crystal & space group & case & method & outward displacement of the outermost I atoms relative to the slab centre [Å] \\
\hline
lanthanum triiodide(010) surface & Cmcm, #63 & I-terminated, with 2 I beneath & r2SCAN+rVV10 & 0.01 \\